Computed values

rhombohedral LuV(BO3)2 (R-3), temperature: 300 by Boltzmann equation in r2SCAN (remark: without scattering by spins) -> mean lattice thermal conductivity at 300 K by the Boltzmann equation in r2SCAN 9.64 W/(m K), lattice thermal conductivity in r2SCAN at 300 K in the worst direction 8.70 W/(m K), ratio of the best direction's lattice thermal conductivity to the worst's at 300 K by the Boltzmann equation in r2SCAN 1.15
HfSn3O8 (Cmmm), temperature: 300 by Boltzmann equation in r2SCAN -> mean lattice thermal conductivity at 300 K by the Boltzmann equation in r2SCAN 29.59 W/(m K), lattice thermal conductivity in r2SCAN at 300 K in the worst direction 25.1 W/(m K), ratio of the best direction's lattice thermal conductivity to the worst's at 300 K by the Boltzmann equation in r2SCAN 1.46, mean width of the phonons, as a share of their frequency, at 300 K by the Boltzmann equation in r2SCAN 0.88 %, share of the lattice thermal conductivity that is tunnelling between modes at 300 K by the Boltzmann equation in r2SCAN 1.16 %